a-Si₃N₄ slab terminated by NH₂ (4.3 nm⁻²) and NH (4.3 nm⁻²), reaction [C2H3O2]* + Ru(tmm)(CO)3 → [C2H3O2]Ru(tmm)(CO)2* + CO (Ru(tmm)(CO)3 = tricarbonyl(trimethylenemethane)ruthenium) at a full inhibitor layer of acetic acid (bound by AcOH + NH2* → C2H3O2* + NH3; 4.3 per nm²), less one molecule per cell,, 10 Pa gas pressure, 1.16 nm² cell
functional: transition-state theory on r²SCAN+rVV10
remark: not checked against measurements; an unconfirmed saddle; its edge-sharing tetrahedra may be unusually reactive; one patch of a glass that a learned potential made; the slab has a lower form; with estimated vibrations
log10 of the net turnover frequency in s⁻¹ at 150 °C, neglecting competing reactions: -13.7
log10 of the net turnover frequency in s⁻¹ at 250 °C, neglecting competing reactions: -11.1
log10 of the net turnover frequency in s⁻¹ at 350 °C, neglecting competing reactions: -9.3

amorphous SiO2 with 4.1 OH per nm², reaction O-H* + MoO2Cl2 → O-MoO2Cl* + HCl at a full inhibitor layer of (diethylamino)trimethylsilane (bound by SiMe3(NEt2) + H* → SiC3H9* + C4H11N; 2.8 per nm²), 1.45 nm² cell, gas at 10 Pa
functional: transition-state theory on ωB97M-V//r²SCAN+rVV10
remark: not checked against measurements; one patch of a glass that a learned potential made; the slab has a lower form; with estimated vibrations
log10 of the net turnover frequency in s⁻¹ at 250 °C, neglecting competing reactions: -7.4
log10 of the net turnover frequency in s⁻¹ at 400 °C, neglecting competing reactions: -6.0
log10 of the net turnover frequency in s⁻¹ at 550 °C, neglecting competing reactions: -5.1